At the GGA-PBEsol level, cubic HfZrNiAl (F-43m, cubic) shows a lattice constant a of 6.467 Å, a density of 8.729 g/cm³ and a mean distance to the nearest neighbour of 2.800 Å.

At the GGA-PBEsol level, Pd3Au3Sn2 (R-3m) shows a density of states within about 0.2 eV of the Fermi level of 0.381 states/eV per atom.

According to GGA-PBEsol, paraelectric LN (-0.5% biaxial strain in the (11-20) plane) has an energy relative to the unstrained cell of 0.673 meV/atom and a mean in-plane stress, positive in tension of -1.621 GPa.

At the GGA-PBE level, monoclinic MgCu2TiO4 (C2/m, monoclinic) (+1% biaxial strain in the (100) plane) shows a mean electron effective mass of 0.88 electron masses.

According to GGA-PBEsol, orthorhombic Cu6GaGe (Pmm2, orthorhombic) has a density of 8.955 g/cm³, a mean distance to the nearest neighbour of 2.561 Å, a lattice constant a of 4.169 Å, a lattice constant b of 5.181 Å, a lattice constant c of 4.495 Å and a mean distance from the Ge site to its 12 nearest neighbours of 2.581 Å.

At the GW (G0W0 from PBE) level, rhombohedral BAlNP (R3m, rhombohedral) (+2% biaxial strain in the (0001) plane, other dimensions held) shows a theoretical smallest direct gap of 2.643 eV.

According to DFT-LDA, cubic In4SbP3 (P-43m, cubic) (remark: without LO-TO splitting) has a highest zone-center phonon frequency of 304 cm⁻¹.

At the r2SCAN meta-GGA level, TiTaRu2 (P4/mmm) (-1% biaxial strain in the (001) plane) shows a volume of 15.0 Å³ per atom.

According to HSE06@PBE, pyrochlore indium disilicate has a theoretical smallest direct gap of 4.246 eV.

At the GGA-PBE level, BaHfZn2 (P4/mmm) (-2% uniaxial strain along [110]) shows a volume of 24.1 Å³ per atom.

At the r2SCAN meta-GGA level, monoclinic Mg3Al4 (C2/m, monoclinic) shows a density of states at the Fermi level of 0.362 states/eV per atom.

According to GGA-PBE, Ga2AlP3 (I-4m2) (at 4 GPa) (remark: without LO-TO splitting) has a highest zone-center phonon frequency of 457 cm⁻¹.